Simulation summary

With r²SCAN+rVV10 with HSE06 band edges, we obtain for a film of trigonal MgBr2(0001) on rhombohedral IrF3(0001) a valence offset (film less substrate) of -2.11 eV and a conduction offset (film less substrate) of 0.120 eV.
Calculations on a rhombohedral Ti8C5(01-15)/orthorhombic AlGaN2(010) [wurtzite (10-10)] stack, coincidence cell 2 with r²SCAN+rVV10 yield a shortest distance across of 2.03 Å.
With r²SCAN+rVV10, we obtain for a cubic Pt(110)/cubic Li3Sb(110) stack, coincidence cell 3 a shortest distance across of 2.45 Å and an interface dipole of 1.29 eV.
Calculations on a film of orthorhombic CaZrO3(010) on monoclinic Y2MoO6(100) with r²SCAN+rVV10 with HSE06 band edges yield a valence offset (film less substrate) of -0.625 eV and a conduction offset (film less substrate) of 1.68 eV.
Calculations on Cs3ScNb2O8 (P-3m1) with G₀W₀@r²SCAN (with r²SCAN's spin-orbit coupling added) yield a calculated least direct gap by G0W0 with spin-orbit coupling of 6.84 eV and a calculated excess of the least direct gap over the band gap by G0W0 with spin-orbit coupling of 0.11 eV.
With r²SCAN+rVV10 with HSE06 band edges, we obtain for a film of cubic Sc2O3(100) on hexagonal CdS(11-20) a valence offset (film less substrate) of -0.890 eV and a conduction offset (film less substrate) of 2.60 eV.
Calculations on a cubic Ag(100)/monoclinic TaON(11-1) stack with r²SCAN+rVV10 yield a shortest distance across of 2.23 Å and an interface dipole of -0.112 eV.
Calculations on Pm-3m ScF3(110) on Pnma MoO3(100) with r²SCAN+rVV10 with HSE06 band edges yield a valence offset (film less substrate) of -1.69 eV and a conduction offset (film less substrate) of 3.90 eV.
Calculations on D022 zirconium trialuminide with r²SCAN yield an energy given off on taking up solid Al of 0.00 eV per Al atom and a mass that the first step takes up as Al of 0.0 %.
With r²SCAN+rVV10 with HSE06 band edges, we obtain for a film of TiO2(112) [I4_1/amd] on tetragonal AlInP2(100) [zincblende (110)], coincidence cell 2 a valence offset (film less substrate) of -2.29 eV and a conduction offset (film less substrate) of -0.881 eV.
With HSE06 with spin–orbit coupling, we obtain for the In0.1875Al0.125Ga0.6875As–GaAs1−xSbx (x = 0.25) heterointerface on GaAs(001) an electron barrier from the first layer into the second of 0.0848 eV, a hole barrier from the first layer into the second of -0.373 eV, a calculated first layer's gap of 1.23 eV and a calculated second layer's gap of 0.941 eV.
Calculations on a film of cubic NaF(100) on orthorhombic Cs2S3(110) with r²SCAN+rVV10 with HSE06 band edges yield a valence offset (film less substrate) of -4.33 eV and a conduction offset (film less substrate) of 2.08 eV.
With r²SCAN+rVV10, we obtain for a tetragonal Pd4S(100)/hexagonal Zr5Si3(10-10) stack a work of separation of 4.82 J/m², a shortest distance across of 2.33 Å and a contact potential of 1.41 eV.
Calculations on the (0001) surface of trigonal Al1 Ba1 Cu1 S7 Si2 (P3_1, No. 144) with r²SCAN (remark: perhaps lowered by a distortion) yield a surface energy of 0.5 J/m².
Calculations on a cubic HfRu(100)/tetragonal SnO2(100) stack, coincidence cell 3 with r²SCAN+rVV10 yield a shortest distance across of 1.99 Å and an interface dipole of -1.14 eV.
Calculations on the (10-13) surface of hexagonal C4 Ga1 W2 Zr3 (P6_3/mmc, No. 194) with r²SCAN yield a surface energy of 2.3 J/m².
With r²SCAN, we obtain for hexagonal C2 Nb4 P3 Sn1 Ta2 (P-6m2, No. 187) a magnetic moment of 0.0 μB per atom.
With r²SCAN+rVV10, we obtain for Fm-3m SrSe(100) on I4/mmm Ca4P2O(001), fit 2 a work of separation of 0.456 J/m², a shortest distance across of 2.94 Å and an interface dipole of -0.0778 eV.
Calculations on the (001) surface of tetragonal ordered IrGa0.5Al0.5 (P4/mmm, No. 123) with PBEsol yield a work function of 4.4 eV.
Calculations on the (111) surface of cubic Mg1 N1 Zr3 (Pm-3m, No. 221) with r²SCAN yield a surface energy of 1.9 J/m².
Calculations on a cubic GaSb(110)/cubic LiI(100) stack, coincidence cell 2 with r²SCAN+rVV10 yield a work of separation of 0.275 J/m², a shortest distance across of 2.89 Å and an interface dipole of 0.705 eV.
Calculations on a trigonal SiTe2(0001)/cubic Li2Se(111) stack with r²SCAN+rVV10 yield a shortest distance across of 3.01 Å and an interface dipole of 0.229 eV.
With r²SCAN+rVV10, we obtain for a hexagonal Zr(0001)/cubic HfO2(111) stack a shortest distance across of 2.27 Å and an interface dipole of 0.467 eV.
Calculations on InAs0.9375Sb0.0625/AlSb on GaSb(001) with HSE06 with spin–orbit coupling yield an electron barrier from the first layer into the second of 1.39 eV, a hole barrier from the first layer into the second of -0.140 eV, a calculated first layer's gap of 0.208 eV and a calculated second layer's gap of 1.46 eV.